Computed values

crystal	space group	system	functional	remark	vertical photoionization energy (electron release from charge -3) [eV]	vertical emission energy if radiative (hole capture at charge -3) [eV]
HfO2	Pca21	Ta on Hf's site, net spin 1 μB at charge -2 and 0 μB at charge -3, in a metastable form at charge -3	HISS	one charge is never the lowest (negative U); a lower electronic state was found; such values missed their lab check	2.23	4.74